| Crystal | Symmetry | Case | Theory | Result | observed |
|---|---|---|---|---|---|
| Cs2AgRhCl6 | P-3m1 | - | DD-RSH-CAM+SOC | computed minimum direct energy gap 5.189 eV | - |
| wurtzite ZnS | #186 | - | PBEsol on HSE06 bands with spin–orbit coupling | basal-plane hole mobility at room temperature 41.79 cm2/V·s; μ$_{h}$,c (300 K) 28.56 cm2/V·s; in-plane averaged hole mobility μ$_{h}$ (strained plane, T = 300 K) 35.17 cm2/V·s; mobility of holes along the normal to the strained plane at room temperature 41.79 cm2/V·s | ZnS (phase not stated): hole mobility 10 cm²/(V s) (300 K, high-purity), hole mobility 10 cm²/(V s) (300 K, high purity); ZnS (β, zincblende, F-43m): hole mobility 10 cm²/(V s) |
| rock-salt SrO | Fm-3m | +2.4% biaxial strain in the (110) plane | WC | elastic strain energy 10.77 meV per atom; direction-averaged in-plane stress σ$_{ip}$ (positive for tension) 4.295 GPa | - |
| BaTiAs$_{2}$O$_{8}$ | #164 | - | r2SCAN+rVV10 | mean atomic volume 15.1 Å^3/atom | - |
| CsNaIn$_{2}$Br$_{4}$ | #10 | - | PBEsol | effective mass of electrons 0.41 m0 | - |
| Ag2ScF5 | Immm | - | HSE06 | computed minimum direct energy gap 3.602 eV | - |
| CsSrH$_{2}$F | #123 | - | r2SCAN+D3(BJ)-ATM | frequency of the lowest Γ-point optical mode (negative values denote imaginary frequencies) 47.49 cm⁻¹; average high-frequency dielectric constant 2.759; directionally averaged long-wavelength refractive index 1.661; n$_{e}$ − n$_{o}$ -0.011 | - |
| Ba$_{2}$SrRuS$_{6}$ | #87 | - | PBEsol | near-Fermi-level density of states (DOS, window half-width ≈ 0.2 eV) 0.534 states/eV per atom; spin polarisation near the Fermi level -24.73 %; maximum local spin moment 0.347 μB | - |
| Cu$_{2}$HgSnTeSe$_{3}$ | #8 | - | HLE17 | computed E$_{gap}$ 0.00 eV | - |
| Rh$_{3}$CuAl$_{2}$ | #123 | - | MACE-MPA-0 (machine-learned potential) | mean atomic volume 13.4 Å^3/atom | - |
| ScPdAg4 | F-43m | - | optB86b-vdW | near-Fermi-level density of states (DOS, window half-width ≈ 0.2 eV) 0.700 states/eV per atom | - |
| Ru3Ir | Pmm2 | - | MS2 | near-Fermi-level density of states (DOS, window half-width ≈ 0.2 eV) 0.807 states/eV per atom; structural energy difference relative to the P63/mmc form 8.90 meV per atom | - |